First-principles data

We ran HSE06 on a neutral Pd vacancy in YPdGa2Al4 (space group P4/mmm) (32-atom cell) and found that its DOS within ~0.4 eV of EF is 0.191 states/eV per atom.
When A15 Mo3Pt is calculated with HSE06, the DOS within ~0.4 eV of EF is 0.821 states/eV per atom.
When Co2P4Sr (space group No. 139) is calculated with SG4, the DOS within ~0.4 eV of EF is 0.537 states/eV per atom.
We ran PBEsol on a neutral scandium-on-barium antisite (Sc(Ba)) (site 1 of 2) in Ba3O9Sc2Ta (space group No. 164) (supercell of 30 atoms) and found that its DOS within ~0.4 eV of EF is 0.447 states/eV per atom.